We ran r²SCAN+rVV10//rev-vdW-DF2 on the reaction MoOCl2* → MoCl2* + O* on Mo(321) (remark: this method puts whole depositions too far uphill) and found that its reaction energy (each species adsorbed separately) is -0.51 eV.
When the reaction HfCl4 → HfCl3* + Cl* at a full inhibitor layer of butylphosphonic acid (bound by BuPO3H2 → PC4H10O3* + ½ H2; 5.7 per nm²) on clean Ru(0001) (surface cell area 1.57 nm²) is calculated with rev-vdW-DF2//r²SCAN+rVV10 (remark: not checked against measurements; includes a rearrangement of the surface; the inhibitors move aside, over an unknown barrier; the reference layer relaxed to a lower form), the reaction energy (from the separated reactants to the adsorbed products) is -0.23 eV.